compound & system & functional & root-mean-square radius of the extra electron's orbital in the relaxed anion [Å] \\
\hline
gaseous GaEt2 & name: diethylgallium & ωB97M-V//ωB97X-D3(BJ) & 2.2 \\